Calculated properties

CsNaS (R-3m)
functional: mBEEF
calculated VBM–CBM gap: 2.48 eV

ordered Cd<sub>0.5</sub>Zn<sub>0.5</sub>In<sub>2</sub>O<sub>4</sub> (R3m), under biaxial strain of -0.8% in the (0001) plane
functional: r²SCAN+rVV10
calculated VBM–CBM gap: 0.98 eV

L12 CoNi<sub>3</sub> (Pm-3m), ε<sub>biax</sub> = +2.4% in the (001) plane, all other strains zero
functional: PBEsol+DMFT
calculated VBM–CBM gap: 0.00 eV

intermetallic TaCoCu<sub>4</sub> (F-43m)
functional: LDA
calculated VBM–CBM gap: 0.00 eV